Relaxed structures from a DFT study of the reaction SiH3CH3* → SiH2CH3* + H* on Ru/Si-terminated CsCl-type RuSi(110) precovered with 6.2 CO per nm²

They can include metastable forms and reference structures, such as a clean host or a free molecule. Learned potentials proposed many of the starting structures, and made any amorphous part.

A slab (C6O6Ru32Si32), relaxed in rev-vdW-DF2 with the first 32 atoms held:
76
Lattice="10.1525 0 0 -3.3842 9.5719 0 0 0 22.5" pbc="T T F"
Ru 0.846 1.196 6
Si 3.384 1.196 6
Ru 5.922 1.196 6
Si 8.46 1.196 6
Si 0 3.59 6
Ru 2.538 3.59 6
Si 5.076 3.59 6
Ru 7.614 3.59 6
Ru -0.846 5.982 6
Si 1.692 5.982 6
Ru 4.23 5.982 6
Si 6.768 5.982 6
Si -1.692 8.375 6
Ru 0.846 8.375 6
Si 3.384 8.375 6
Ru 5.922 8.375 6
Si 0 0 8.072
Ru 2.538 0 8.072
Si 5.076 0 8.072
Ru 7.614 0 8.072
Ru -0.846 2.393 8.072
Si 1.692 2.393 8.072
Ru 4.23 2.393 8.072
Si 6.768 2.393 8.072
Si -1.692 4.786 8.072
Ru 0.846 4.786 8.072
Si 3.384 4.786 8.072
Ru 5.922 4.786 8.072
Ru -2.538 7.179 8.072
Si 0 7.179 8.072
Ru 2.538 7.179 8.072
Si 5.076 7.179 8.072
Ru 0.922 1.147 10.135
Ru 5.849 1.248 10.135
Si 8.46 1.196 10.133
Ru 7.568 3.624 10.118
Ru 5.971 8.344 10.117
Si 3.385 1.198 10.158
Si -0.025 3.56 10.159
Ru 2.509 3.608 10.167
Si 5.072 3.597 10.167
Ru -0.841 5.981 10.175
Si 1.692 5.983 10.163
Ru 4.226 5.986 10.175
Si 6.77 5.984 10.159
Si -1.685 8.372 10.167
Ru 0.877 8.359 10.167
Si 3.409 8.405 10.159
Ru 7.603 0.055 12.074
Ru 9.315 2.335 12.073
Si 5.119 0.009 12.2
Si 1.65 2.385 12.198
Si 8.447 4.701 12.198
Si 3.346 4.785 12.2
Si 0.038 7.183 12.199
Si 5.091 7.263 12.197
Si 10.098 0 12.313
Ru 4.17 2.448 12.315
Si 6.82 2.394 12.311
Ru 0.78 4.801 12.348
Ru 5.968 4.766 12.303
Ru 2.602 7.16 12.347
Ru 7.578 7.213 12.303
Ru -0.775 9.531 12.315
C 2.427 0.076 14.208
C 4.351 2.338 14.209
C 0.791 4.632 14.236
C 5.69 4.988 14.178
C -2.291 6.996 14.178
C 2.585 7.331 14.235
O 5.505 5.142 15.307
O -2.098 6.85 15.306
O 2.299 0.158 15.352
O 4.481 2.267 15.352
O 0.791 4.525 15.385
O 2.58 7.439 15.385
